| Compound | Case | Theory | Remark | Result |
|---|---|---|---|---|
| tetragonal (P42/nmc) HfO2 doped with 6.25 at.% Ce (cation basis) | clamped to the polar phase's (001) plane at -2% biaxial strain, in its own lowest orientation, one quasi-random Hf30Ce2O64 cell | r²SCAN+rVV10 | - | Bader charge of Ce (average) 2.42 e; Bader charge of Hf (average) 2.73 e; Bader charge of O (average) -1.36 e |
| tetragonal (P42/nmc) Hf0.5Zr0.5O2 with Ce on 6.25% of the cation sites | clamped to the polar phase's (001) plane at -1% biaxial strain, in its own lowest orientation, one quasi-random Hf15Zr15Ce2O64 cell | r²SCAN+rVV10 | - | Bader charge of Ce (average) 2.42 e; Bader charge of Hf (average) 2.73 e; Bader charge of Zr (average) 2.70 e; Bader charge of O (average) -1.35 e |
| antipolar o-ZrO2 (Pbca) with Ce substituted at 6.25% of the cation sites | clamped to the polar phase's (001) plane at +1% biaxial strain, in its own lowest orientation, one quasi-random Zr30Ce2O64 cell | r²SCAN+rVV10 | - | Bader charge of Ce (average) 2.41 e; Bader charge of Zr (average) 2.69 e; Bader charge of O (average) -1.34 e |
| t-HfO2 (space group P42/nmc) with 12.5% Ce placed in adjacent cation planes in turn, the planes perpendicular to c of the polar phase | stress-free, Hf28Ce4O64 cell | r²SCAN+rVV10 | the tetragonal cell is distorted, and is tetragonal only on average | Bader charge of Ce (average) 2.41 e; Bader charge of Hf (average) 2.73 e; Bader charge of O (average) -1.35 e |
| Pca2₁ Hf0.5Zr0.5O2 with 6.25% Ce on the cation sites | stress-free, one quasi-random Hf15Zr15Ce2O64 cell | r²SCAN+rVV10 | - | Bader charge of Ce (average) 2.41 e; Bader charge of Hf (average) 2.73 e; Bader charge of Zr (average) 2.69 e; Bader charge of O (average) -1.35 e |
| antipolar o-Hf0.5Zr0.5O2 (Pbca) with Ce substituted at 3.12% of the cation sites | stress-free, one quasi-random Zr16Hf15CeO64 cell | r²SCAN+rVV10 | - | Bader charge of Ce (average) 2.41 e; Bader charge of Hf (average) 2.73 e; Bader charge of Zr (average) 2.69 e; Bader charge of O (average) -1.35 e |